triclinic Pr2SiO4CN2 (001) [P-1] (top layer ON, then Pr) was studied in DFT (r2SCAN), where its Δz of surface N (positive away from the slab center) equals -0.08 Å and its Δz of surface O (positive away from the slab center) equals -0.01 Å. Within DFT (r2SCAN), a (110)-oriented surface of monoclinic palladium boride (Pd4B) [C2/c] (top layer Pd, then Pd, Pd and B) is found to have a Δz of surface Pd (positive away from the slab center) of -0.14 Å. A (20-1)-oriented surface of monoclinic manganese niobium selenide (MnNb2Se4) [C2/m] (top layer Se, then Se and Nb) was studied in DFT (r2SCAN), where its Δz of surface Se (positive away from the slab center) equals 0.03 Å. The (103) surface of NdRu2P2 [I4/mmm] (ending in Ru over P) was studied in DFT (r2SCAN), where its Δz of surface Ru (positive away from the slab center) equals -0.19 Å.